Simulation summary

4H-SiC(11-20) with 7.5 HBr nm⁻² adsorbed on the initially clean surface, removal of one surface atom as CBr4(g), 1.07 nm² surface cell by rev-vdW-DF2//r2SCAN+rVV10 (remark: not checked against measurements; an upper bound) → energy required for removal at the least strongly held site found, any ligands being taken from the surface 10.21 eV
S-adsorbed Ge(100) (θ = 1.6 S/nm², clean starting surface: p(2×2), buckled dimers), removal of one surface atom as Ge(g), 1.28 nm² surface cell by RPBE//r2SCAN+rVV10 (remark: not checked against measurements; a rebuilt layer, which a real surface needn't reach; an upper bound) → energy required for removal at the least strongly held site found, any ligands being taken from the surface 3.63 eV
initially bare GaAs(110), after adsorbing 4.4 HCl per nm², removal of one surface atom as GaCl3(g), 1.35 nm² cell by HSE06//r2SCAN+rVV10 (remark: not checked against measurements; an upper bound) → energy required for removal at the least strongly held site found, any ligands being taken from the surface 3.02 eV
originally adsorbate-free amorphous Al2O3 following oxygen-to-chlorine exchange (5.4 O removed per nm², 2 Cl added per O removed), removal of one surface atom as AlCl3(g), 1.11 nm² surface cell by RPBE//r2SCAN+rVV10 (remark: not checked against measurements; a rebuilt layer, which a real surface needn't reach; an upper bound; one patch of a glass that a learned potential made) → energy required for removal at the least strongly held site found, any ligands being taken from the surface 0.59 eV
S-adsorbed Si(100) (θ = 3.4 S/nm², clean starting surface: p(2×2), buckled dimers), removal of one surface atom as Si(g), 1.18 nm² surface cell by HSE06//r2SCAN+rVV10 (remark: not checked against measurements; a rebuilt layer, which a real surface needn't reach; an upper bound) → energy required for removal at the least strongly held site found, any ligands being taken from the surface 5.98 eV
GaN(10-10) with NH2 singly capping each uppermost Ga and H singly capping each uppermost N, at an adsorbed HF loading of 2.0 per nm², removal of one surface atom as NH3(g), 0.99 nm² surface cell by rev-vdW-DF2//r2SCAN+rVV10 (remark: not checked against measurements; an upper bound) → energy required for removal at the least strongly held site found, any ligands being taken from the surface 0.49 eV